{"compound": "amorphous Ta2O5 with 4.7 OH/nm²", "system": "tetrakis(dimethylamido)hafnium adsorbed on a full inhibitor layer of butanethiol (bound by BuSH + OH* → C4H9S* + H2O; 3.1 per nm²), supercell area 1.27 nm², p_gas = 10 Pa", "method": "transition-state theory on HSE06-D3(BJ)//r2SCAN+rVV10", "remark": "not checked against measurements; one patch of a glass that a learned potential made; the slab has a lower form; with estimated vibrations", "log10 θeq of the intact molecule at 250 °C, neglecting reactions": -7.7}
{"compound": "bilayer of α-In2Se3 (fourfold side down) in AbBcA CbBaC stacking", "system": "atomic planes listed from the bottom, A/B/C for anions and a/b/c for cations", "method": "r2SCAN+rVV10", "remark": "not checked against measurements; rough, as the gap is nearly or fully closed; a layer's own planes slip at some shifts, so it may keep its form only by symmetry", "energy relative to AbBcA BaAcB stacking [meV per unit cell]": 0.14, "dipole potential step (upper vacuum relative to lower vacuum) [mV]": -2502.9, "interlayer charge transfer (electrons moved from the lower to the upper layer) [×10¹² cm⁻²]": -4.23}